Computed values

compound & case & method & remark & result \\
\hline
clean (-111) surface of monoclinic HfO2 & one impact of a neutral 25 eV Ar atom, polar angle 30° from the surface normal, flight line 1.97 Å from O 1.0 Å down from the top and 0.48 Å from Hf 1.5 Å down from the top, slab temperature 0 K & r2SCAN molecular dynamics & not checked against measurements; one trajectory, not a mean & number of the slab's bonds left broken 0.00 \\
Si(100)-(2×1):Cl with one Cl per dimer Si atom & one impact of a neutral 25 eV Xe atom, normal incidence, aimed 0.1 Å from the highest Si atom, on a line passing 0.75 Å from an Cl 1.9 Å above the top and 0.10 Å from an Si at the top, slab at 0 K & r2SCAN molecular dynamics & not checked against measurements; one trajectory, not a mean & number of the slab's bonds left broken (between the atoms that remain, after relaxing) 2; number of new bonds in the slab (between the atoms that remain, after relaxing) 2 \\
rearranged a-Si3N4 + F + NH system & one impact of a neutral 50 eV Ar atom, incident at 75° from the normal, on a line that passes 0.80 Å from H 0.7 Å above the top and 1.53 Å from N at the top, slab at 0 K & r2SCAN molecular dynamics & not checked against measurements; a longer run might end differently; one trajectory, not a mean; a learned potential made the glass & number of the slab's bonds left broken (between the atoms that remain, after relaxing) 1; number of new bonds in the slab (between the atoms that remain, after relaxing) 2 \\
clean Ge(100)-p(2×2) with buckled dimers & one impact of a neutral 25 eV Ar atom, normal incidence, b = 0.78 Å and 1.28 Å to Ge atoms at 3.0 Å and 4.4 Å below the top respectively, T_s = 0 K & r2SCAN molecular dynamics & not checked against measurements; not converged with the k-mesh; one trajectory, not a mean & number of the slab's bonds left broken (between the atoms that remain, after relaxing) 2; number of new bonds in the slab (between the atoms that remain, after relaxing) 3 \\
GaN(0001) with three Cl for every four top Ga atoms & one impact of a neutral 15 eV Ar atom, θ_i = 0°, b = 1.42 Å from Cl at +1.8 Å and 0.16 Å from Ga at −0.1 Å relative to the top, T_slab = 0 K & r2SCAN molecular dynamics & not checked against measurements; one trajectory, not a mean & number of the slab's bonds left broken (between the atoms that remain, after relaxing) 6; number of new bonds in the slab (between the atoms that remain, after relaxing) 6 \\
clean Ru(0001) surface & one impact of a neutral 25 eV Cl atom, 0 K slab, normal-incidence trajectory whose line lies 0.77 Å from one Ru at the top and 1.30 Å from another Ru 2.0 Å under the top & r2SCAN molecular dynamics & not checked against measurements; one trajectory, not a mean & number of the slab's bonds left broken 0.00 \\